Relaxed structures from a DFT study of interstitial C at the threading screw (c-type) dislocation in AlN (P63mc)

They can include metastable forms and reference structures, such as a clean host or a free molecule. Learned potentials proposed many of the starting structures, and made any amorphous part.

The defect in the dipole's cell (Al336CN336), relaxed in r2SCAN:
673
Lattice="17.0646 -18.8737 2.4891 20.2065 18.8737 -2.4891 0 0 9.9566" pbc="T T T"
N 26.647 11.68 -1.416
N 17.377 11.674 -1.338
N 15.836 14.34 -1.331
N 20.461 11.691 -1.21
N 23.555 11.696 -1.237
N 18.915 14.403 -1.112
N 22.015 14.401 -1.055
Al 14.226 9.892 -1.031
Al 26.668 9.88 -0.869
Al 15.793 7.223 -0.826
Al 17.347 9.882 -0.771
Al 15.792 12.546 -0.842
N 20.463 17.103 -0.806
Al 25.091 7.208 -0.736
Al 20.448 9.887 -0.654
Al 23.554 9.893 -0.688
Al 25.123 12.576 -0.675
Al 17.332 4.503 -0.553
Al 18.889 7.19 -0.645
Al 21.991 7.194 -0.614
Al 18.9 12.581 -0.632
Al 22.01 12.582 -0.577
Al 20.429 4.499 -0.457
Al 23.529 4.503 -0.5
Al 17.339 15.267 -0.531
Al 20.461 15.272 -0.398
Al 18.878 1.807 -0.224
Al 21.967 1.806 -0.206
N 4.925 4.511 -0.115
N 31.662 1.96 -0.004
Al 23.499 -0.887 0.127
Al 1.839 0.879 0.08
Al 4.917 0.881 0.083
Al 36.045 0.871 0.119
N 7.985 4.622 0.09
Al 14.11 -0.925 0.2
Al 7.95 0.926 0.246
N 9.337 2.082 0.172
N 32.887 4.557 0.187
Al 26.539 -0.914 0.298
Al 33.051 0.823 0.258
C 30.401 1.449 0.262
N 9.599 7.216 0.396
Al 15.765 -3.584 0.496
Al 25.071 -3.588 0.525
Al 6.463 3.598 0.474
N 11.156 9.904 0.536
N 11.069 -4.509 0.601
Al 29.647 -1.339 0.555
N 11.157 4.512 0.584
N 29.768 -4.5 0.655
Al 11.062 1.5 0.673
N 29.718 4.463 0.7
Al 12.666 -3.534 0.826
Al 7.982 6.356 0.801
N 12.706 7.21 0.754
Al 26.61 -6.319 0.884
Al 28.087 -3.695 0.928
Al 31.413 3.671 0.945
Al 9.45 3.778 0.878
N 28.181 7.185 0.888
N 14.256 9.902 0.87
N 31.439 -1.91 0.993
N 12.867 1.965 1.036
N 26.632 9.874 1.031
N 7.984 -4.49 1.055
N 14.273 4.555 1.095
N 15.809 7.211 1.074
N 17.36 9.893 1.127
N 15.814 12.588 1.052
Al 11.133 -6.291 1.18
N 9.57 -1.739 1.22
N 26.566 4.536 1.157
Al 11.116 6.311 1.162
N 25.059 7.206 1.16
N 20.446 9.894 1.245
N 23.534 9.901 1.212
N 25.096 12.593 1.227
Al 9.572 -8.996 1.323
Al 29.734 -6.287 1.256
N 4.91 -4.479 1.344
N 17.331 4.473 1.346
Al 29.775 6.275 1.283
N 18.89 7.181 1.254
N 21.978 7.188 1.287
Al 12.67 9.003 1.31
N 18.91 12.602 1.267
N 22.001 12.601 1.322
N 27.885 1.853 1.409
N 20.42 4.474 1.444
N 23.506 4.487 1.4
N 17.369 15.307 1.362
Al 9.57 -3.62 1.509
N 6.44 -1.778 1.524
Al 28.221 8.977 1.473
Al 14.222 11.691 1.46
N 20.462 15.3 1.499
Al 8.021 -6.304 1.552
Al 31.305 -3.628 1.554
N 34.394 -1.749 1.611
N 15.754 1.746 1.582
N 24.979 1.779 1.617
Al 12.697 3.684 1.557
Al 14.229 6.345 1.573
Al 15.783 9.006 1.616
N 3.363 -1.773 1.662
N 18.856 1.767 1.677
N 21.941 1.772 1.695
Al 28.126 3.674 1.669
Al 26.633 6.329 1.664
Al 25.096 8.994 1.726
Al 26.656 11.649 1.668
Al 17.346 11.678 1.738
Al 15.794 14.36 1.715
Al 17.324 6.295 1.814
Al 18.89 8.984 1.798
Al 21.995 8.99 1.838
Al 23.556 11.685 1.843
Al 6.477 -3.612 1.914
Al 15.76 3.604 1.916
Al 20.432 6.291 1.919
Al 23.535 6.301 1.874
Al 20.45 11.683 1.867
N 17.291 -0.934 1.994
N 20.407 -0.927 1.989
N 23.5 -0.932 2.032
N 1.818 0.921 1.981
N 4.914 0.928 1.989
Al 29.336 0.906 2.014
N 35.981 0.927 2.017
Al 25.065 3.614 1.989
Al 18.9 14.374 1.966
Al 22.012 14.375 2.022
Al 3.367 -3.604 2.071
N 14.085 -0.98 2.12
N 7.953 0.939 2.11
Al 18.866 3.598 2.082
Al 21.969 3.6 2.105
Al 32.738 -0.958 2.224
Al 7.893 -0.888 2.219
N 26.537 -0.923 2.168
Al 10.679 -0.72 2.201
Al 14.124 0.944 2.19
N 32.822 0.939 2.169
N 18.885 -14.372 2.323
N 18.867 -3.614 2.262
N 21.98 -3.615 2.282
Al 4.906 -0.913 2.331
N 29.468 -0.838 2.273
Al 17.299 0.906 2.341
Al 26.474 0.912 2.325
Al 20.461 17.064 2.264
N 15.773 -14.368 2.415
N 20.43 -6.296 2.439
N 15.749 -3.622 2.391
N 25.093 -3.618 2.43
Al 1.812 -0.913 2.368
Al 35.963 -0.913 2.356
Al 20.402 0.906 2.38
Al 23.479 0.907 2.383
N 10.976 0.997 2.434
N 6.48 3.622 2.38
N 17.326 -11.685 2.508
N 20.434 -11.676 2.479
N 18.878 -8.989 2.517
N 21.984 -8.974 2.549
N 17.32 -6.3 2.492
N 23.546 -6.298 2.535
N 23.528 -11.638 2.599
N 15.773 -8.999 2.63
N 14.219 -11.663 2.686
N 25.104 -8.982 2.73
N 14.209 -6.344 2.691
N 12.637 -3.686 2.731
Al 15.734 -1.772 2.73
Al 18.858 -1.785 2.67
Al 21.961 -1.786 2.692
Al 3.369 1.782 2.667
N 9.554 3.699 2.737
N 8.027 6.331 2.701
Al 20.436 -15.294 2.847
N 26.656 -6.301 2.783
N 28.193 -3.63 2.799
Al 25.048 -1.783 2.813
Al 6.445 1.786 2.768
Al 34.425 1.761 2.783
N 31.335 3.715 2.808
Al 17.342 -15.294 2.866
N 12.644 -8.997 2.887
Al 20.426 -4.479 2.916
Al 14.251 -15.289 3.027
Al 18.887 -12.594 3.026
N 11.081 -11.687 3.003
Al 17.326 -4.481 2.968
Al 23.53 -4.48 3.002
Al 9.495 1.853 3.039
Al 4.916 4.489 2.96
Al 15.788 -12.591 3.128
Al 21.978 -12.582 3.073
Al 17.34 -9.897 3.141
Al 20.432 -9.884 3.104
Al 18.883 -7.184 3.07
Al 21.979 -7.173 3.097
N 11.086 -6.308 3.081
Al 28.178 -1.761 3.078
N 11.157 6.282 3.063
Al 23.52 -9.861 3.218
N 9.534 -8.996 3.221
Al 15.794 -7.205 3.193
N 29.783 -6.263 3.156
Al 14.242 -4.543 3.177
Al 7.98 4.528 3.222
N 29.739 6.3 3.182
N 12.708 8.975 3.211
Al 14.24 -9.883 3.324
Al 25.079 -7.181 3.273
Al 26.619 -4.486 3.273
Al 12.726 -1.964 3.319
Al 31.387 1.96 3.318
Al 32.928 4.547 3.278
Al 12.699 -12.555 3.379
N 9.428 -3.728 3.379
N 28.193 8.985 3.373
N 14.272 11.667 3.359
Al 26.635 -9.866 3.468
Al 12.681 -7.206 3.478
N 7.96 -6.334 3.453
N 31.342 -3.518 3.475
N 12.665 3.523 3.454
N 28.069 3.766 3.529
N 14.245 6.272 3.467
Al 9.566 7.2 3.467
N 15.809 8.973 3.514
Al 11.123 -9.899 3.626
Al 28.189 -7.171 3.573
N 26.597 6.345 3.561
N 25.077 9 3.626
Al 11.124 9.894 3.615
N 17.386 11.658 3.633
N 26.64 11.667 3.568
N 15.88 14.325 3.601
Al 11.103 -4.52 3.666
Al 29.719 -4.468 3.729
N 29.635 1.441 3.7
Al 11.073 4.502 3.682
N 17.343 6.265 3.713
N 18.909 8.967 3.697
N 21.996 8.983 3.738
N 23.554 11.698 3.743
Al 9.569 -7.214 3.839
N 6.436 -3.579 3.823
N 10.967 -1.374 3.8
N 15.778 3.56 3.807
Al 29.756 4.518 3.777
N 20.438 6.27 3.818
N 23.525 6.282 3.776
Al 12.66 7.194 3.845
N 20.466 11.685 3.767
N 25.058 3.587 3.894
N 18.934 14.386 3.866
N 22.024 14.399 3.923
N 3.349 -3.575 3.97
N 18.875 3.57 3.98
N 21.97 3.572 4.004
Al 28.216 7.198 3.963
Al 14.226 9.879 3.951
N 7.912 -0.869 4.066
N 14.116 0.862 4.104
Al 26.662 9.873 4.113
Al 15.812 12.534 4.125
Al 7.973 -4.598 4.171
Al 9.292 -2.059 4.202
N 4.892 -0.878 4.23
N 32.827 -0.862 4.152
N 35.976 -0.875 4.249
N 17.299 0.873 4.234
N 26.575 0.898 4.195
Al 14.191 4.487 4.15
Al 15.771 7.188 4.152
Al 25.079 7.223 4.247
Al 17.344 9.867 4.205
N 20.493 17.099 4.166
N 1.808 -0.88 4.266
N 20.415 0.877 4.278
N 23.512 0.877 4.283
Al 12.446 1.762 4.259
Al 28.004 2.049 4.295
Al 26.591 4.6 4.268
Al 18.88 7.181 4.331
Al 20.446 9.882 4.323
Al 23.549 9.897 4.292
Al 18.907 12.568 4.347
Al 25.123 12.578 4.303
Al 4.909 -4.506 4.423
Al 31.325 -1.886 4.427
Al 17.305 4.49 4.423
Al 21.985 7.193 4.366
Al 22.012 12.582 4.401
Al 17.368 15.246 4.442
Al 20.422 4.494 4.521
Al 23.526 4.504 4.477
N 15.802 -1.828 4.625
N 18.89 -1.813 4.569
N 22.006 -1.811 4.593
Al 34.402 -1.81 4.643
N 3.394 1.81 4.567
Al 15.698 1.8 4.602
Al 20.474 15.268 4.576
N 20.437 -15.262 4.748
Al 3.36 -1.811 4.747
Al 6.442 -1.811 4.661
N 25.155 -1.806 4.717
N 6.528 1.81 4.67
Al 18.851 1.804 4.747
Al 25.062 1.817 4.724
N 34.473 1.823 4.68
N 17.328 -15.263 4.766
N 20.444 -4.498 4.817
Al 21.966 1.806 4.776
N 14.212 -15.26 4.926
N 18.885 -12.578 4.927
N 17.333 -4.508 4.868
N 23.571 -4.495 4.906
N 9.707 1.858 4.896
N 4.946 4.501 4.863
N 15.771 -12.575 5.029
N 21.993 -12.567 4.975
N 17.335 -9.896 5.041
N 20.441 -9.881 5.005
N 18.888 -7.194 4.97
N 22 -7.183 4.998
N 28.39 -1.835 4.992
N 23.548 -9.868 5.118
N 15.792 -7.228 5.092
N 14.268 -4.619 5.073
Al 17.344 -0.885 5.067
Al 20.441 -0.886 5.067
Al 23.563 -0.884 5.111
Al 1.839 0.882 5.058
Al 4.948 0.879 5.072
Al 36.02 0.877 5.093
N 8.062 4.519 5.112
Al 17.335 -17.094 5.171
N 14.218 -9.876 5.223
N 25.117 -7.192 5.171
N 26.699 -4.506 5.167
N 12.913 -2.081 5.152
Al 14.303 -0.929 5.227
Al 26.764 -0.912 5.225
Al 8.138 0.921 5.174
N 31.578 2.068 5.165
N 32.906 4.606 5.169
N 12.669 -12.533 5.273
Al 18.891 -3.579 5.341
Al 32.968 0.923 5.257
Al 18.887 -14.394 5.402
N 26.67 -9.882 5.367
N 12.652 -7.21 5.38
Al 21.997 -3.578 5.36
N 9.611 7.2 5.364
Al 15.788 -14.396 5.494
N 11.095 -9.89 5.525
N 28.238 -7.197 5.472
Al 20.439 -6.275 5.518
Al 15.793 -3.598 5.457
Al 25.111 -3.574 5.518
Al 29.942 1.185 5.513
Al 6.485 3.581 5.468
N 11.157 9.886 5.514
Al 17.342 -11.696 5.588
Al 20.434 -11.685 5.557
Al 18.889 -8.985 5.594
Al 21.982 -8.971 5.63
Al 17.344 -6.287 5.567
Al 23.543 -6.273 5.616
N 11.091 -4.509 5.566
N 29.84 -4.516 5.627
N 11.178 4.504 5.575
Al 23.519 -11.663 5.687
Al 15.803 -9.002 5.712
N 9.541 -7.206 5.74
Al 11.186 -1.504 5.651
N 29.736 4.524 5.666
N 12.703 7.193 5.741
Al 14.249 -11.669 5.768
Al 25.085 -8.977 5.808
Al 14.271 -6.352 5.785
Al 9.582 3.53 5.799
Al 8.021 6.298 5.772
N 14.26 9.879 5.849
Al 26.646 -6.281 5.856
Al 12.801 -3.777 5.86
Al 28.228 -3.548 5.85
Al 31.41 3.735 5.92
N 28.184 7.201 5.865
Al 12.682 -8.998 5.965
N 9.378 -1.966 6.014
N 14.261 4.484 6.032
N 15.805 7.185 6.047
N 26.643 9.896 6.013
N 15.852 12.529 6.024
Al 11.127 -11.682 6.082
Al 11.132 -6.308 6.146
N 7.972 -4.556 6.075
N 25.075 7.201 6.145
N 17.369 9.867 6.104
Al 29.742 -6.293 6.241
N 12.676 1.734 6.2
N 28.25 1.842 6.18
N 26.619 4.514 6.162
Al 11.113 6.288 6.152
N 18.897 7.172 6.232
N 20.453 9.887 6.224
N 23.543 9.9 6.192
N 18.923 12.586 6.248
N 25.109 12.604 6.202
Al 9.576 -8.998 6.299
N 4.911 -4.473 6.322
N 31.514 -1.92 6.277
N 17.335 4.473 6.325
Al 29.776 6.298 6.265
N 21.988 7.182 6.266
Al 12.672 8.989 6.29
N 22.012 12.598 6.301
N 17.394 15.278 6.35
N 20.435 4.47 6.422
N 23.534 4.472 6.378
Al 14.236 11.669 6.431
Al 9.549 -3.685 6.537
N 34.5 -1.787 6.542
N 15.808 1.773 6.506
Al 12.675 3.616 6.487
Al 14.224 6.299 6.526
Al 28.226 8.99 6.452
N 20.482 15.294 6.475
Al 8.015 -6.345 6.555
Al 31.358 -3.733 6.582
N 3.384 -1.77 6.647
N 6.49 -1.749 6.557
N 18.885 1.769 6.648
N 25.125 1.755 6.618
Al 28.213 3.625 6.622
Al 26.655 6.32 6.647
Al 15.784 8.985 6.589
Al 26.68 11.682 6.645
N 21.993 1.768 6.675
Al 25.108 8.998 6.705
Al 17.366 11.646 6.719
Al 15.85 14.274 6.728
Al 30.121 -0.873 6.793
Al 17.328 6.292 6.792
Al 18.899 8.973 6.777
Al 22.004 8.986 6.816
Al 20.463 11.676 6.846
Al 23.57 11.687 6.82
Al 6.484 -3.607 6.893
Al 15.769 3.607 6.894
Al 20.44 6.287 6.897
Al 23.548 6.293 6.851
Al 18.925 14.36 6.944
N 17.341 -0.933 6.972
N 20.445 -0.926 6.967
N 23.569 -0.93 7.006
N 1.84 0.921 6.958
N 4.957 0.93 6.967
N 36.005 0.92 6.996
Al 25.105 3.602 6.973
Al 22.031 14.372 7
N 17.349 -17.062 7.07
Al 3.375 -3.602 7.053
N 26.768 -0.981 7.136
N 14.297 -0.944 7.092
N 32.916 0.92 7.136
N 8.162 0.976 7.094
Al 18.878 3.599 7.056
Al 21.988 3.598 7.084
N 18.885 -3.613 7.242
Al 8.122 -0.947 7.165
Al 33.013 -0.927 7.219
Al 11.572 0.711 7.182
Al 14.357 0.883 7.201
Al 26.735 0.916 7.242
N 18.89 -14.375 7.303
N 22 -3.613 7.258
Al 1.838 -0.913 7.346
Al 4.946 -0.91 7.313
Al 36.02 -0.922 7.34
Al 17.344 0.909 7.314
Al 20.5 17.054 7.251
N 15.773 -14.367 7.396
N 20.439 -6.298 7.418
N 15.774 -3.624 7.363
N 25.121 -3.617 7.413
N 11.27 -1.006 7.416
Al 20.437 0.908 7.355
Al 23.554 0.909 7.355
N 6.5 3.619 7.364
N 17.33 -11.685 7.488
N 20.442 -11.682 7.458
N 18.883 -8.991 7.495
N 21.993 -8.984 7.529
N 17.329 -6.304 7.468
N 23.554 -6.298 7.515
N 23.551 -11.672 7.583
N 15.779 -8.994 7.611
Al 3.394 1.782 7.641
N 14.226 -11.647 7.667
N 25.107 -8.995 7.705
N 14.226 -6.33 7.685
N 26.662 -6.328 7.749
N 12.697 -3.702 7.719
N 28.238 -3.689 7.745
Al 18.891 -1.783 7.651
Al 21.998 -1.782 7.665
Al 6.516 1.769 7.703
N 9.611 3.682 7.704
N 8.039 6.34 7.664
Al 17.342 -15.293 7.845
Al 20.446 -15.295 7.825
Al 15.809 -1.788 7.751
Al 25.123 -1.768 7.759
Al 34.474 1.772 7.774
N 31.285 3.64 7.793
N 12.648 -8.986 7.865
Al 17.341 -4.486 7.943
Al 20.44 -4.479 7.894
Al 4.926 4.481 7.942
Al 14.239 -15.279 8.004
Al 18.89 -12.596 8.006
N 11.087 -11.664 7.985
Al 18.89 -7.186 8.049
N 11.091 -6.283 8.047
Al 23.544 -4.476 7.982
Al 12.756 -1.857 8.021
Al 31.375 1.799 8.048
Al 15.789 -12.588 8.106
Al 21.988 -12.593 8.055
Al 17.343 -9.896 8.122
Al 20.437 -9.888 8.083
Al 21.986 -7.178 8.075
N 29.784 -6.307 8.142
N 11.16 6.305 8.053
Al 23.53 -9.882 8.195
N 9.538 -8.975 8.201
Al 15.804 -7.201 8.181
Al 25.081 -7.194 8.246
Al 14.273 -4.527 8.205
Al 26.634 -4.521 8.219
Al 8.008 4.542 8.15
N 29.726 6.263 8.171
N 12.709 8.989 8.188
Al 14.243 -9.873 8.306
Al 28.152 -1.925 8.254
Al 9.524 1.961 8.294
Al 32.894 4.501 8.254
N 14.264 11.679 8.331
Al 12.705 -12.531 8.366
Al 26.635 -9.884 8.444
N 8.001 -6.275 8.45
N 31.443 -3.761 8.443
N 9.583 -3.526 8.434
N 12.816 3.723 8.356
N 14.284 6.329 8.427
N 28.193 8.977 8.352
Al 12.685 -7.195 8.452
N 29.92 -1.29 8.549
N 28.091 3.58 8.53
N 26.615 6.304 8.541
Al 9.567 7.205 8.45
N 15.816 8.996 8.49
Al 11.126 -9.884 8.608
Al 28.186 -7.193 8.556
Al 11.143 4.518 8.641
N 25.086 8.993 8.602
Al 11.121 9.894 8.593
Al 11.176 -4.502 8.664
Al 29.753 -4.518 8.717
N 17.353 6.278 8.694
N 18.91 8.975 8.677
N 21.998 8.984 8.716
Al 9.587 -7.194 8.83
N 6.469 -3.564 8.784
N 11.28 1.366 8.778
N 15.806 3.574 8.803
Al 29.741 4.466 8.763
N 20.443 6.274 8.796
N 23.53 6.278 8.75
Al 12.676 7.211 8.811
N 25.051 3.571 8.869
Al 28.215 7.187 8.946
N 3.371 -3.576 8.951
N 14.332 0.863 9.048
N 18.889 3.572 8.955
N 21.973 3.573 8.982
Al 8.056 -4.49 9.129
Al 31.55 -2.023 9.123
N 8.134 -0.866 9.08
N 33.019 -0.882 9.076
N 26.567 0.838 9.146
N 29.719 1.3 9.107
Al 14.271 4.595 9.148
Al 9.806 -1.764 9.234
N 1.841 -0.884 9.245
N 4.952 -0.877 9.206
N 36.027 -0.891 9.241
N 17.349 0.873 9.213
N 23.498 0.868 9.246
Al 12.954 2.056 9.18
Al 26.612 4.54 9.225
N 20.422 0.875 9.252
Al 4.942 -4.496 9.398
N 3.378 1.813 9.539
Al 28.017 1.894 9.489
Al 6.553 -1.804 9.577
N 18.854 -1.813 9.551
N 21.961 -1.817 9.563
N 6.454 1.826 9.598
Al 15.802 1.807 9.643
N 17.33 -15.262 9.745
N 20.446 -15.262 9.724
Al 3.402 -1.811 9.718
N 15.719 -1.813 9.653
N 25.043 -1.828 9.652
Al 34.474 -1.842 9.668
Al 25.051 1.804 9.672
N 34.501 1.817 9.667
N 17.304 -4.502 9.846
N 20.424 -4.5 9.794
N 14.208 -15.263 9.906
N 18.883 -12.576 9.905
N 18.874 -7.192 9.95
N 23.538 -4.508 9.881
N 12.538 -1.862 9.879
N 15.766 -12.574 10.006
N 21.995 -12.574 9.955
N 17.324 -9.889 10.021
N 20.435 -9.883 9.983
N 21.987 -7.188 9.974
Al 20.411 -0.887 10.044
Al 17.356 -17.093 10.146
N 23.541 -9.875 10.092
N 15.764 -7.202 10.078
N 25.094 -7.215 10.146
N 26.62 -4.583 10.118
N 14.187 -4.521 10.095
N 27.967 -2.024 10.072
Al 17.301 -0.883 10.056
N 14.207 -9.88 10.204
N 12.653 -12.562 10.262
N 26.666 -9.882 10.346
Al 18.87 -3.58 10.319
Al 21.974 -3.581 10.337
Al 18.891 -14.394 10.379
N 12.636 -7.204 10.35
Al 15.785 -14.393 10.471
Al 20.433 -11.687 10.535
N 11.088 -9.899 10.507
N 28.222 -7.201 10.458
Al 17.33 -6.281 10.549
Al 20.428 -6.276 10.495
Al 17.336 -11.693 10.565
Al 18.883 -8.984 10.573
Al 21.977 -8.974 10.606
Al 23.528 -6.281 10.591
Al 14.238 -11.681 10.746
Al 23.522 -11.667 10.656
Al 15.788 -8.99 10.69
N 9.543 -7.2 10.727
Al 25.075 -8.988 10.786
Al 14.228 -6.3 10.757
Al 12.675 -8.994 10.943
Al 11.116 -11.698 11.061
N 17.357 -17.061 12.044
